{"compound": "amorphous phase of In-Ga-Zn-O with 1:3:6 cation stoichiometry", "system": "O atom (bonded to 1 Ga and 3 Zn; 2.65 Å from the defect) at interstitial H (charge -1; as H on metal; nearest metals Zn at 1.7 Å, Zn at 1.7 Å, Ga at 2.6 Å, Zn at 2.7 Å and Ga at 3.0 Å)", "method": "HSE06 on r2SCAN geometries", "remark": "such values missed their lab check; a learned potential made the glass; usually not the lowest form at this charge", "quadrupole coupling C_Q of ¹⁷O [MHz]": -3.40}
{"compound": "Al(CH3CH(CH2)CH3)Cp adsorbed on Al-terminated Al3Ta(110)", "method": "rev-vdW-DF2", "net Bader charge on the adsorbate [e]": -0.31, "work function change on adsorption (one adsorbate per 1.86 nm²) [eV]": -0.30, "highest harmonic wavenumber of the adsorbate [cm-1]": 3131}
{"compound": "hydrogen-passivated (2×1) reconstruction of the silicon (001) surface, outside the reaction site", "system": "reaction Ge2H5* → GeH* + GeH4(g) (elimination from an adsorbed fragment; the group's GeH3 leaves with one of its own H atoms) at the two atoms of one dimer (Si-Ge2H5 and Si-H), slab model with a 2.36 nm² lateral cell", "method": "HSE06-D3(BJ)//r2SCAN+rVV10", "remark": "not checked against measurements", "reaction energy (to the separated products) [eV]": 1.72, "reaction energy (to the adsorbed products, before desorption) [eV]": 1.38, "desorption energy of the gaseous product [eV]": 0.35}
{"compound": "gas-phase reaction TaCl2(OH)3 → TaCl2(OH)2 + OH", "method": "a collision-limit estimate on ωB97M-V//PBE0-D3(BJ)", "remark": "not checked against measurements", "log10 of an upper bound on the high-pressure rate constant in s⁻¹ (200 °C)": -31.2, "log10 of an upper bound on the high-pressure rate constant in s⁻¹ (300 °C)": -22.6, "log10 of an upper bound on the high-pressure rate constant in s⁻¹ (400 °C)": -16.6}
{"compound": "CHC(C)C(CH3)CO_ads on ruthenium (10-15)", "method": "rev-vdW-DF2", "shortest bond from adsorbate C to surface Ru [Å]": 1.98, "shortest bond from adsorbate O to surface Ru [Å]": 2.10, "longest C-C bond length within the adsorbate [Å]": 1.50, "C-O bond length within the adsorbate [Å]": 1.29}
{"compound": "reactant complex of the gas-phase ligand exchange MoH2Cp2 + AlH3 → MoH3Cp + AlH2Cp", "system": "2S+1 = 1", "method": "r2SCAN-D4//ωB97X-D3(BJ)", "remark": "not checked against measurements", "enthalpy at 298 K relative to the separated reactants [kJ/mol]": -96.7}
{"compound": "bixbyite In2O3", "space_group": "Ia-3", "system": "Cu migration by the interstitial mechanism, path: the lowest for long-range travel, charge +2", "method": "DFT-r2SCAN", "remark": "a rival form or path lies close; the supercell may bias an open shell's anisotropy; not checked against measurements", "migration barrier at a hydrostatic volume change of -1.5% [eV]": 0.385, "migration barrier at a hydrostatic volume change of +1.5% [eV]": 0.230, "migration barrier at -2% biaxial strain in the (001) plane in the most favourable orientation [eV]": 0.589, "migration barrier at +2% biaxial strain in the (001) plane in the most favourable orientation [eV]": 0.371, "migration barrier at -1% strain under uniaxial stress along [110] in the most favourable orientation [eV]": 0.371, "migration barrier at +1% strain under uniaxial stress along [110] in the most favourable orientation [eV]": 0.292}
{"compound": "pristine RuAl(110)", "system": "surface Ru atom (bonded to H, 6 Al and 4 Ru, and to Si of the adsorbate; 0.1 Å above the adsorbate-free surface's top heavy atom; one of 4 alike) beside reacted Si2H6 (split into 2 × SiH (on Ru) and 4 × H (on Ru)), surface coverage 1.00 nm⁻²", "method": "r2SCAN on r2SCAN+rVV10 geometries", "remark": "other products may be lower", "Bader charge of Ru (ground state) [e]": -1.89, "Bader charge of Ru (with the core hole, counting its charge) [e]": -1.74}
{"compound": "am-Ga2O3", "system": "O atom (neighbours Ga at 1.86 Å (which has 4 O), Ga at 1.90 Å (4 O), Ga at 1.94 Å (5 O)), non-defective cell, melt-quench realization 4, spectrum broadened by 1 eV, photon energies calibrated using the experimental ZnO peak", "method": "r2SCAN with a full core hole", "remark": "such values missed their lab check; a learned potential made the glass", "onset of the O K-edge absorption (where the cross-section reaches 0.25 Mb) [eV]": 533.30, "centroid of the O K-edge absorption (over 528 to 548 eV) [eV]": 538.42, "peak energy of the O K-edge absorption (1st of 2 peaks) [eV]": 534.8, "peak energy of the O K-edge absorption (2nd of 2 peaks) [eV]": 537.4}
{"compound": "gaseous ZnMeF", "system": "name: fluoro(methyl)zinc", "method": "ωB97M-V//ωB97X-D3(BJ)", "remark": "not checked against measurements; the ion is at best metastable", "anion vertical detachment energy [eV]": 0.86}
{"compound": "gas-phase reaction MoO2Br2 + Si(NH2)(OSiH3)3 → MoO2(NHSi(OSiH3)3)Br + HBr", "system": "second reactant: a molecular model of an amino group on oxide; surface modeled: silicon oxynitride", "method": "transition-state theory with Eckart tunneling on ωB97M-V//ωB97X-D3(BJ)", "remark": "not checked against measurements; another of the model's groups binds in the highest saddle, which may lie too low", "log10 of the rate constant in cm³ molecule⁻¹ s⁻¹ (100 °C, high-pressure limit)": -23.4, "log10 of the rate constant in cm³ molecule⁻¹ s⁻¹ (200 °C, high-pressure limit)": -22.2, "log10 of the rate constant in cm³ molecule⁻¹ s⁻¹ (300 °C, high-pressure limit)": -21.4, "log10 of the rate constant in cm³ molecule⁻¹ s⁻¹ (400 °C, high-pressure limit)": -20.7}
{"compound": "HCl-induced Ge–O bond rupture in the germanium model cluster GeH2(GeH3)–OH in aqueous media", "system": "associative reaction path, 1 M etchant as a preformed complex, 3 added explicit waters", "method": "ωB97M-V/C-PCM//B3LYP-D4", "remark": "this method missed its lab check; the change with temperature is unreliable", "log10 of the Eyring rate per bond in s⁻¹ (80 °C, 1 mol/L of preassociated etchant)": 7.8}